We ran DFT-PBE on ordered Sc0.75Al0.25N (Pm) and found that its mass density is 3.534 g/cm³, its mean NN distance is 2.043 Å, its a-axis length is 4.523 Å, its length of lattice vector b is 3.579 Å, its unit-cell parameter c is 6.323 Å and its lattice angle β of the conventional cell is 90.04 °.